Computed values

According to PBE, InYAl2N4 in P-42m has a C13 of 119.7 GPa, a C33 of 208.5 GPa, a C44 of 66.13 GPa, a Poisson's ratio (Hill) of 0.326, a polycrystalline P-wave velocity of 6.812 km/s and a S-wave velocity of the polycrystalline material of 3.465 km/s.